DFT results

When Fe3NiP2 (Pmc21) is calculated with r²SCAN, the elastic stiffness constant C11 is 327 GPa, the elastic stiffness constant C12 is 170 GPa, the elastic stiffness constant C13 is 148 GPa, the elastic stiffness constant C22 is 418 GPa, the elastic stiffness constant C23 is 143 GPa and the elastic stiffness constant C33 is 295 GPa.
We ran r²SCAN on Sr3Cu2Ga4 (C2/m) and found that its elastic stiffness constant C11 is 69.4 GPa, its elastic stiffness constant C12 is 33.5 GPa, its elastic stiffness constant C13 is 31.3 GPa, its elastic stiffness constant C22 is 89.4 GPa, its elastic stiffness constant C23 is 36.3 GPa and its elastic stiffness constant C33 is 70.0 GPa.
When La5S6 (C2/m) is calculated with r²SCAN+rVV10, the elastic stiffness constant C44 is 51.2 GPa, the elastic stiffness constant C55 is 51.1 GPa, the elastic stiffness constant C66 is 35.6 GPa, the elastic stiffness constant C15 is -21.1 GPa, the elastic stiffness constant C25 is 21.1 GPa and the elastic stiffness constant C35 is -0.1 GPa.
When KSeH (R3m) is calculated with r²SCAN+rVV10, the elastic stiffness constant C11 is 28.5 GPa, the elastic stiffness constant C12 is 13.3 GPa, the elastic stiffness constant C13 is 10.6 GPa, the elastic stiffness constant C33 is 19.1 GPa, the elastic stiffness constant C44 is 11.9 GPa and the elastic stiffness constant C14 is -7.2 GPa.
We ran r²SCAN on BiIrS2 (R-3m) and found that its elastic stiffness constant C11 is 164 GPa, its elastic stiffness constant C12 is 71.3 GPa, its elastic stiffness constant C13 is 52.1 GPa, its elastic stiffness constant C33 is 193 GPa, its elastic stiffness constant C44 is 8.4 GPa and its elastic stiffness constant C14 is -0.5 GPa.
We ran r²SCAN on Y2AgZn2 (C2/m) and found that its elastic stiffness constant C44 is 33.2 GPa, its elastic stiffness constant C55 is 21.4 GPa, its elastic stiffness constant C66 is 28.3 GPa, its elastic stiffness constant C15 is 1.5 GPa, its elastic stiffness constant C25 is 5.1 GPa and its elastic stiffness constant C35 is -0.1 GPa.
When CaMg9Al3 (C2/m) is calculated with r²SCAN, the elastic stiffness constant C44 is 33.2 GPa, the elastic stiffness constant C55 is 25.1 GPa, the elastic stiffness constant C66 is 25.7 GPa, the elastic stiffness constant C15 is 0.7 GPa, the elastic stiffness constant C25 is -2.9 GPa and the elastic stiffness constant C35 is -0.2 GPa.
We ran r²SCAN on Ti2Rh2Zn3 (C2/m) and found that its elastic stiffness constant C11 is 222 GPa, its elastic stiffness constant C12 is 106 GPa, its elastic stiffness constant C13 is 86.6 GPa, its elastic stiffness constant C22 is 283 GPa, its elastic stiffness constant C23 is 71.8 GPa and its elastic stiffness constant C33 is 221 GPa.